First-principles data

* zinc-blende InP (F-43m, #216), complex of a Be substitutional on In and a Cd substitutional on In (Be_In–Cd_In): DFT-HSE06 metastable transition level above valence band (-1/-2) 0.29 eV, metastable transition level below conduction band (-1/-2) 1.06 eV
* V2O9Se2 (P21/c, #14), vanadium-site vacancy (v_V), Wyckoff 4e, fractional coordinates (0.39, 0.13, 0.63), defect formation energy minimized over allowed chemical potentials: r2SCAN+rVV10 with HSE06 band edges formation energy with Fermi level in mid gap 5.71 eV
* InCu2BSe4 (I-4, #82), Se on the In site (Se_In): r2SCAN with HSE06 band edges transition level above valence band (+1/0) 0.47 eV, transition level below conduction band (+1/0) 1.24 eV, transition level above valence band (0/-1) 0.92 eV, transition level below conduction band (0/-1) 0.80 eV, transition level above valence band (-1/-2) 1.35 eV, transition level below conduction band (-1/-2) 0.37 eV
* V3BiSr2O11 (P-1, #2), Sn substitutional on Bi (Sn_Bi), growth conditions giving the lowest defect formation energy: r2SCAN with HSE06 band edges (remark: further charges may be stable) formation energy with Fermi level at valence band top (charge +1) -2.06 eV